Computed values

Formula	Symmetry	System	Theory	Remark	Result
HfZrO4	P-1	Pt on Hf's site, an ordered alloy	HSE06	a charge may not be stable; the carriers may be the host's own	highest thermodynamically stable charge state 2 e
gaseous Co(O)H2	-	name: dihydridooxocobalt	G0W0@ωB97X-D3(BJ)//ωB97X-D3(BJ)	not checked against measurements; a species has a lower, rearranged form	binding energy of the occupied level numbered 13 from the HOMO, degenerate sets counted once 13.8 eV; binding energy of the occupied level numbered 14 from the HOMO, degenerate sets counted once 14.0 eV; binding energy of the occupied level numbered 15 from the HOMO, degenerate sets counted once 14.5 eV; binding energy of the occupied level numbered 16 from the HOMO, degenerate sets counted once 28.5 eV
single interstitial Co atom in a-Hf2Si2O5N2	-	lowest-energy site per supercell, averaged over supercells	r²SCAN	not checked against measurements; a learned potential made the glass; charge or spin leaves the guest in some cells	charge-state transition level (3+/2+) referenced to the VBM 0.05 eV
reaction Ru(chd)(CO)3* → Ru(CO)3* + chd* on Ru(0001) precovered with 3.8 CO per nm²	-	1.59 nm² cell, chd: 1,3-cyclohexadiene	rev-vdW-DF2	this method missed its lab check on clean surfaces' barriers; only an estimate, as no saddle converged; the clean surface's value is doubtful	change in transition-state energy from the clean surface, with both energies relative to the gas 0.05 eV
a-Al2O3 (7.2 F/nm²)	-	C atom (bonded to H, 2 C and Mg; C-C 1.42 Å, C-Mg 2.36 Å; one of 5 alike) of intact adsorbed MgCp2, adsorbate coverage of 0.90 per nm²	PBEsol ΔSCF on r²SCAN+rVV10 geometries	its lab check passed, but had no case like this; one small patch, and a learned potential made the glass; the surface is metastable, as it has a lower form; partly dissociated, with a bond stretched by over 18%; a bond of the surface opens	BE(C 1s) relative to E_vac of the surface prior to adsorption (single-line experimental calibration) 290.24 eV
(111) face of bare gold	-	ordered monolayer of the carboxylic acid C12H22O2 (R-COOH → RCOO* + ½ H2, R = undec-10-enyl), 3.92 molecules/nm², 2 per cell	BEEF-vdW on rev-vdW-DF2 geometries	this kind of calculation missed its lab check; such changes were mostly too negative; without the herringbone reconstruction	work function difference (coated minus uncoated) -0.35 eV
(101) surface of α-cristobalite SiO2 with 4.9 Q³ silanols/nm²	-	band of the bend of OH bonded to C and Hf (mixed with the wag of CH2 bonded to C and O; twist of CH2 bonded to C and O; the higher in wavenumber of 2 such; one mode per cell) at the reacting site after the step O-HfCl3* + glycol → O-HfCl2(OCH2CH2OH)* + HCl (earlier: HfCl4 binds at O-H and loses Cl as HCl), computational cell 1.6 nm² in area	r²SCAN+rVV10	the product may have lower forms	share of the assigned vibration in the band 45 %
bare (10-10) face of GaN	-	I atom (in H2ISi; bonded to Si, and to Ga of the surface) of reacted SiH2I2 (split into H2ISi (on Ga and N) and I (on Ga)), adsorbate coverage of 1.01 per nm²	r²SCAN+rVV10	other products may be lower	iodine–silicon bond length 2.60 Å; interatomic distance of the I-Ga bond (adsorbate to substrate) 2.71 Å; z coordinate relative to the highest non-hydrogen atom of the slab without adsorbate 2.5 Å